First-principles data

Within r2SCAN+rVV10 on rev-vdW-DF2 geometries, an ordered monolayer of the phosphonic acid C10H6F17O3P (R-PO(OH)2 → RPO3H* + ½ H2, R = 1H,1H,2H,2H-perfluorodecyl) on Al(111) (clean surface) (grafting density 3.63 molecules/nm², 1 per simulation cell) (remark: not checked against measurements) is found to have a work function of the surface without the monolayer of 4.17 eV. Within optB88-vdW on rev-vdW-DF2 geometries, an ordered monolayer of the alcohol C10H5F17O (R-OH → RO* + H*, R = 1H,1H,2H,2H-perfluorodecyl, H* on a surface anion) on clean (101) facet of anatase-phase TiO$_{2}$ (grafting density 2.58 molecules/nm², 1 per simulation cell) (remark: not checked against measurements; protons moved, so the layer isn't quite the equation's product) is found to have a reaction energy per molecule relative to the uncoated surface and gas-phase molecules (negative = favorable) of -2.25 eV. Within HSE06 hybrid DFT, Au on Si's site next to interstitial Li in diamond cubic Si in Fd-3m (net spin 2 μB at charge 0 and 1 μB at charge -1) (remark: the spin is unsure; the carrier changes its orbital on the way; such barriers missed their lab check, and real ones can be far lower) is found to have an electron capture barrier from Marcus theory (initial charge state 0) of 0.21 eV and a hole capture barrier from Marcus theory (initial charge state -1) of 0.91 eV. a ZrS$_{2}$-supported PtSSe layer (Se-Pt-S bottom to top) under the AbC AcB → AbC BaC sliding transition (sites labeled bottom to top, uppercase for anions and lowercase for cations, strained to the same lattice parameter) was studied in optB86b-vdW (remark: not checked against measurements; sensitive to the choice of valence shells), where its E$_{b}$ (AbC AcB stacking) equals 22.14 meV/Å², its energy barrier to interlayer sliding away from AbC AcB stacking equals 23.81 meV per unit cell, its area-normalised sliding barrier from the AbC AcB stacking equals 2.076 meV/Å², its energy barrier to interlayer sliding away from AbC BaC stacking equals 5.45 meV per unit cell and its peak interlayer shear stress out of AbC AcB stacking equals 406 MPa. Within harmonic transition-state theory on rev-vdW-DF2, the reaction SiH2OC(CH3)(CHC(CH3)(O))* → acac* + SiH2* on Rh(100) (acac: acetylacetonate) (remark: this method missed its lab check on barriers; the saddle is mainly another motion than the bond's breaking; a reactant or product has no intact minimum; further bonds break past the saddle) is found to have a log10 of the rate constant of the forward reaction in s⁻¹ at 200 °C of 12.2, a log10 of the rate constant of the forward reaction in s⁻¹ at 300 °C of 12.2 and a log10 of the rate constant of the forward reaction in s⁻¹ at 400 °C of 12.3. Ge diffusing by the vacancy mechanism in ZrN (zirconium nitride) in Fm-3m (substitutional on the N site, paired with V_N) was studied in RPBE on r2SCAN geometries (remark: not checked against measurements), where its vacancy–solute binding energy, positive for attraction equals 0.13 eV. an O vacancy with added S near the interface of amorphous HfO2 on amorphous In2O3 (2.4 Å into the amorphous In2O3 from interface 1) was studied in HSE06 hybrid DFT (remark: one site in one model; one charge is only metastable; the glass itself may hold the carrier; the passivant doesn't stay bonded at the defect; a nearby site is lower; a lower state of another sort isn't counted; includes a wider rearrangement of the stack; this method missed its lab check), where its (+6/+5) charge transition level above the VBM of amorphous In$_{2}$O$_{3}$ equals 2.89 eV and its (+6/+4) charge transition level above the VBM of amorphous In$_{2}$O$_{3}$ equals 2.12 eV. The S-vacancy pair ($\mathrm{S_{N}}$–$\mathrm{V_{Ga}}$) in wurtzite gallium nitride (charge +1, spin 3/2, about C3v symmetry, nucleus: Ga with 4 N at 1.94 to 1.95 Å, 3.49 Å from the atom with the most spin, mean of 3 alike) was studied in HSE06 hybrid DFT (remark: the ground state is unsure; the isotropic part lacks core polarization), where its isotropic hyperfine parameter a(⁶⁹Ga) equals -2.32 MHz and its dipolar hyperfine coupling T(⁶⁹Ga) (A∥ = A$_{iso}$ + 2T) equals 0.19 MHz. Within HSE06 hybrid DFT, an N(Si)2(Ga) dangling-bond defect near the interfaces of Si$_{3}$N$_{4}$ with the polar faces of Al$_{0.25}$Ga$_{0.75}$N (amorphous Si$_{3}$N$_{4}$ on Al$_{0.25}$Ga$_{0.75}$N(0001) (metal polarity), interface 1, 1.3 Å into the Si$_{3}$N$_{4}$) (remark: one site in one model; the carrier is trapped on other atoms nearby) is found to have a spin-only total magnetic moment of the supercell, charge state 0 of 1 μ_B, a shortest interatomic distance from the N atom to a bonded neighbour, Si, charge state 0 of 1.742 Å, an atomic charge of N in the intrinsic atomic orbital basis, charge state 0 of -1.00 e and a highest Hirshfeld atomic spin density, on N, q = 0 of 0.68 μ_B. Within HSE06 on r2SCAN geometries, a Ga atom (bonded to 6 O; 3.64 Å from the defect) at interstitial H (charge -1; as a hydroxyl; nearest metals In at 2.4 Å, Ga at 2.6 Å, In at 2.8 Å, Ga at 3.1 Å and Ga at 3.3 Å) in indium gallium oxide (amorphous, 1 In per 1 Ga) (remark: such values missed their lab check; a learned potential made the glass; metals trap two of the electrons, and in HSE06 such forms are almost never as stable as charge +1) is found to have a NQCC C_Q for Ga-71 of -24.0 MHz. Within rev-vdW-DF2 on r2SCAN+rVV10 geometries, one F atom on freestanding h-BN monolayer with a Stone–Thrower–Wales defect (upper-side approach, landing configuration, relaxed defect asymmetric between its two faces) (remark: the atom heals the defect) is found to have a total magnetic moment μ$_{tot}$ (spin contribution) of 1 μ_B. the transition state of the gas-phase protolysis Ir(acac)(cod) + HCOOH → Ir(HCOO)(cod) + Hacac (singlet path; Hacac: acetylacetone (enol), acac: acetylacetonate, cod: 1,5-cyclooctadiene) was studied in ωB97X-D3(BJ), where its bond-breaking Ir···O distance equals 2.09 Å, its Mayer bond order for the Ir-O bond being cleaved equals 0.40, its bond-breaking H···O distance equals 1.16 Å, its Mayer bond order for the H-O bond being cleaved equals 0.60, its forming Ir–O bond length equals 2.11 Å and its BO_Mayer(Ir–O) of the forming bond equals 0.34.